Calculated properties

compound & space group & system & theory & remark & result \\
\hline
protolysis WOF$_4$ + (CH$_3$)$_3$CNH$_2$ → WO((CH$_3$)$_3$CNH)F$_3$ + HF (gas phase) & - & - & ωB97X-D3(BJ) & - & W-N distance (new bond in the first product) 1.90 Å; W-N Mayer bond order (new bond in the first product) 1.30; Hirshfeld charge on the W in the first product 0.86 e; H-F distance (new bond in the second product) 0.93 Å; H-F Mayer bond order (new bond in the second product) 0.97 \\
amorphous ternary oxide containing gallium and zinc in a mole ratio of 2 to 1 & - & O atom (neighbours Ga at 1.84 Å (which has 5 O), Ga at 1.86 Å (4 O), Ga at 1.96 Å (3 O); 2.85 Å from the defect) at an O vacancy (charge 0; the missing O was bonded to 3 Ga; nearest metals Ga at 1.5 Å, Ga at 1.9 Å, Ga at 2.2 Å, Ga at 3.1 Å and Zn at 3.4 Å), broadened by 1 eV, energy scale aligned to the experimental peak of ZnO & r2SCAN with half a core hole & such values missed their lab check; a learned potential made the glass; includes a lasting rearrangement of the glass & onset of the O K-edge absorption (where the cross-section reaches 0.25 Mb) 533.01 eV; centroid of the O K-edge absorption (over 528 to 548 eV) 539.23 eV; peak energy of the O K-edge absorption (1st of 3 peaks) 536.7 eV; peak energy of the O K-edge absorption (2nd of 3 peaks) 538.6 eV; peak energy of the O K-edge absorption (3rd of 3 peaks) 543.8 eV \\
HCOO(ads) on Cl-precovered Ru(0001) with an Cl areal density of 5.9 × 10^14 cm⁻² & - & in-plane cell area 1.02 nm² & rev-vdW-DF2 & - & net Bader charge on the adsorbate -0.56 e; work function change on adsorption -0.12 eV; highest harmonic wavenumber of the adsorbate 2966 cm-1 \\
TS of the silylation IrCl(CO)$_3$(g) + SiHCl$_3$(g) → Ir(SiCl$_3$)(CO)$_3$(g) + HCl(g) & - & singlet pathway, elementary step 1 of 2 & ωB97X-D3(BJ) & - & magnitude of the imaginary frequency 104 cm-1; Ir-H distance (additional bond between the two reactants) 1.84 Å; Ir-H Mayer bond order (additional bond between the two reactants) 0.20; total Hirshfeld charge on the first reactant's atoms 0.05 e \\
amorphous ternary oxide containing gallium and zinc in a mole ratio of 1 to 2 & - & O atom (bonded to 3 Zn; 2.06 Å from the defect) at interstitial H (charge -1; as a hydroxyl; nearest metals Zn at 2.4 Å, Zn at 2.4 Å, Zn at 2.7 Å, Zn at 2.9 Å and Ga at 3.3 Å) & r2SCAN & not checked against measurements; a learned potential made the glass; metals trap two of the electrons, and in HSE06 such forms are almost never as stable as charge +1; includes a lasting rearrangement of the glass; without the cell's charged background, about 0.2 eV higher per unit of positive charge; with the core hole its sign may differ & initial-state O 1s binding-energy shift (relative to its element's mean in the defect-free film) -0.60 eV; initial-state O 1s binding-energy shift (relative to the same atom without the defect) 0.28 eV \\
m-hafnia & - & pair made of aluminum substituting for hafnium and tantalum substituting for hafnium, charge -1, spin 1/2, about C1 symmetry, nucleus: O with 1 Ta at 2.03 Å and 2 Hf at 2.08 to 2.09 Å, 2.03 Å from the atom with the most spin & HSE06 & - & isotropic ¹⁷O hyperfine coupling a 3.07 MHz; axial ¹⁷O hyperfine coupling b (A∥ = a + 2b) -4.47 MHz; quadrupole coupling eQVzz/h of ¹⁷O 2.60 MHz; field-gradient asymmetry η 0.78; net spin on the atom (in its Voronoi cell) 0.046 electrons; net p spin on the atom (in its PAW sphere) 0.008 electrons \\
Co$_{35}$Ti$_{65}$ (amorphous) & - & rapid quench from the liquid, moments initialised ferromagnetically & r2SCAN on PBEsol geometries & this functional tends to overestimate metals' moments; a learned potential made the glass & density of states at the Fermi level 0.98 states/(eV atom) \\
protolytic elimination of H$_2$ from SiH$_2$I$_2$ + HN(CH$_3$)$_2$ to form SiHI$_2$N(CH$_3$)$_2$ in the gas phase & - & - & CCSD(T)//ωB97X-D3(BJ) & the same calculation in ωB97M-V missed its lab check on activation energies; its basis overbinds saddles with such heavy atoms, so the barrier is probably too low & activation enthalpy at 298 K (from separated reactants, singlet path) 113.7 kJ/mol \\
rutile titania & No. 136 & cobalt substituting for titanium, charge 0, spin 1/2, about C1 symmetry, nucleus: Ti with 6 O at 1.88 to 2.01 Å, 3.5 Å from the atom with the most spin & r2SCAN on HSE06 geometries & a lower, rearranged state exists & net spin on the atom (in its Voronoi cell) -0.003 electrons \\
tetragonal TiTaN$_2$ (titanium tantalum nitride) & No. 141 & vacancy-mediated manganese diffusion, atomically ordered alloy, impurity substituting for nitrogen and paired with a vacant nitrogen site & r2SCAN & not checked against measurements; a lower path may be missing; activation energies built on it missed their lab check & migration barrier (in all three dimensions) 1.89 eV; top of the highest hop in which the guest moves (above the lowest guest-vacancy pair) 1.06 eV \\
bare AlN (10$\bar{1}$0) substrate & - & C atom (in C6H14N; bonded to H, N and 2 C; one of 2 alike) of the adsorbed product of the step SiH3(NiPr2) → SiH3* + NiPr2*, at a coverage of 1.08/nm² & r2SCAN ΔSCF on r2SCAN+rVV10 geometries & its lab check passed, but had no case like this; the product may have lower forms & core-level C 1s binding energy (from the vacuum level of the adsorbate-free surface, calibrated to one measured line) 290.63 eV \\
aqueous Si-O scission with HF$_2$⁻ as the etching species (SiF$_3$-OSi(OH)$_3$ cluster for SiO$_2$) & - & 6 additional explicit water molecules, 1 M etchant, associative mechanism & LC-ωPBE-D3(BJ)/SMD//B3LYP-D4 & this method missed its lab check & Gibbs energy of the fourth transition state relative to the separated reactants (Si-O breaks, 25 °C) -17.9 kJ/mol; Gibbs energy of the product complex relative to the separated reactants (25 °C) -46.4 kJ/mol \\